Simulation summary

r2SCAN meta-GGA predicts that an Y<sub>Hf</sub> center in monoclinic HfO<sub>2</sub> (most stable geometry for each charge state) (remark: not checked against measurements) has a lowest principal value of the elastic dipole (positive if it expands the crystal) (charge -1, Fermi level at the valence band top) of 6.9 eV, a middle principal value of the elastic dipole (positive if it expands the crystal) (charge -1, Fermi level at the valence band top) of 9.2 eV and a highest principal value of the elastic dipole (positive if it expands the crystal) (charge -1, Fermi level at the valence band top) of 13.4 eV.
HSE06 hybrid DFT gives a Co<sub>Si</sub> center in β-SiC (most stable geometry for each charge state) (remark: not checked against measurements) a lowest principal value of the elastic dipole (positive if it expands the crystal) (charge 0) of -0.9 eV, a middle principal value of the elastic dipole (positive if it expands the crystal) (charge 0) of -0.9 eV and a highest principal value of the elastic dipole (positive if it expands the crystal) (charge 0) of 7.1 eV.